First-principles data

| crystal | symmetry | system | method | result |
|---|---|---|---|---|
| CaAlSi | I41md, no. 109 | - | MACE-MPA-0 (machine-learned potential) | volume 22.1 A^3/atom |
| Pd2Au5Ag | Pbam | Cu substituting for Au (site 1 of 3), 1 in 20 | PBEsol | N(E) within ~0.4 eV of EF 0.365 states/eV per atom |
| ScPt2Zn | I-4m2 | - | PBEsol | N(E) within ~0.4 eV of EF 0.333 states/eV per atom |
| SrBiAsO5 | P-1, no. 2 | point defect S_{O} (site 5 of 5), site fraction 1/30 | HSE06 | calculated largest energy gap near the Fermi level 4.429 eV; calculated occupied-unoccupied gap 4.429 eV |
| ScPd4Au3 | I4/mmm, no. 139 | (100) surface, film 10.2 angstroms in thickness | HSE06 | N(E) within ~0.2 eV of EF 0.206 states/eV per atom |
| SrMgZn2Ge2 | P-3m1, no. 164 | (11-20) surface, film 10.7 angstroms in thickness | r2SCAN | mean nearest-neighbor separation 2.672 Å; vertical distance between the film's topmost and bottommost nuclei 8.913 Å; shortest interatomic distance d_min 2.474 Å |
| ScZrN2 | R-3m | C substituting for N, 1 in 14 | r2SCAN | N(E) within ~0.4 eV of EF 0.218 states/eV per atom |
| In2HfSiO7 | Cm, no. 8 | (010) surface, film 8.8 angstroms in thickness | PBEsol | EA 4.27 eV |